RuB₄(001) surface [Pmmn]
functional: DFT (r2SCAN)
surface formation energy: 2.35 J m-2

TiV₅(112) surface [P1̄]
functional: DFT (r2SCAN)
surface formation energy: 2.32 J m-2

ThNi₂(111) surface [Cmmm], no spin
functional: DFT (r2SCAN)
surface formation energy: 1.30 J m-2

uzonite (As₄S₅), (011) face
functional: r²SCAN+rVV10
surface formation energy: 0.17 J m-2

NaAg₄F₅(112) surface [I4/m]
functional: r²SCAN+rVV10
surface formation energy: 0.67 J m-2

Cd₃Se₂S(112̄0) surface [P3m1]
functional: r²SCAN+rVV10
surface formation energy: 0.49 J m-2

BiInTe [P-3m1], (10-13) surface
functional: r²SCAN+rVV10
remark: perhaps lowered by a distortion
surface formation energy: 0.48 J m-2

Fe₃Ir₂(311̄) surface [C2/m]
functional: DFT (r2SCAN)
surface formation energy: 2.36 J m-2

V₈MoCr₂(102) surface [C2/m]
functional: DFT (r2SCAN)
surface formation energy: 2.62 J m-2

Li₅Hf₃Se₈(110) surface [P4₃32]
functional: r²SCAN+rVV10
remark: perhaps lowered by a distortion
surface formation energy: 0.69 J m-2

Ga₂Se₅(201̄) surface [C2/m]
functional: r²SCAN+rVV10
surface formation energy: 0.15 J m-2

BaSiP₂(101̄) surface [C2/c]
functional: DFT (r2SCAN)
surface formation energy: 0.69 J m-2

Bi₂Sn₂S₅(0001) surface [P3̄m1]
functional: r²SCAN+rVV10
surface formation energy: 0.14 J m-2

RbNa₂P(210) surface [Fm3̄m]
functional: r²SCAN+rVV10
surface formation energy: 0.46 J m-2

Ge₃Te₄(011̄5) surface [R3̄m]
functional: r²SCAN+rVV10
surface formation energy: 0.36 J m-2

Sc₄CoNi₂(0001) surface [R3̄m]
functional: DFT (r2SCAN)
surface formation energy: 0.96 J m-2

YSb₃S₆(102̄) surface [P2₁/m]
functional: r²SCAN+rVV10
surface formation energy: 0.30 J m-2

PbSc₃N₂(0001) surface [P6₃/mmc]
functional: DFT (PBEsol)
surface formation energy: 1.67 J m-2

CaTi2SnO6 [Amm2], (010) surface
functional: DFT (r2SCAN)
surface formation energy: 0.99 J m-2

Mn₅Co₃(201) surface [Cmmm]
functional: DFT (r2SCAN)
surface formation energy: 2.20 J m-2

CsLiSO₃·2H₂O(100) surface [Cm]
functional: DFT (r2SCAN)
surface formation energy: 0.29 J m-2

Pt₇InSi₂(118) surface [I4/mmm]
functional: DFT (r2SCAN)
surface formation energy: 1.70 J m-2

Cs₂LiTlF₆(111) surface [Fm3̄m]
functional: DFT (r2SCAN)
surface formation energy: 0.24 J m-2

Y2PtSi2 [C2/m], (20-1) surface
functional: DFT (r2SCAN)
surface formation energy: 1.02 J m-2

W₂Al(221) surface [P4₂/mnm]
functional: DFT (r2SCAN)
surface formation energy: 2.95 J m-2

Pd7Ga [Fm-3m], (100) surface
functional: DFT (r2SCAN)
surface formation energy: 1.67 J m-2

Mn5Ir [Cmmm], (021) surface
functional: DFT (r2SCAN)
surface formation energy: 1.97 J m-2

Ir2HfIn [I4/mmm], (213) surface
functional: DFT (r2SCAN)
surface formation energy: 2.06 J m-2

ThFe₄B(0001) surface [P6/mmm]
functional: DFT (r2SCAN)
surface formation energy: 2.19 J m-2

Ga₂S₃(101̄1) surface [R3̄c]
functional: DFT (r2SCAN)
surface formation energy: 0.19 J m-2

cubic K₂SiH₆(110) surface [Fm3̄m]
functional: DFT (r2SCAN)
surface formation energy: 0.25 J m-2

SrMg₂Sb₂(101̄1) surface [P3̄m1]
functional: DFT (r2SCAN)
surface formation energy: 0.44 J m-2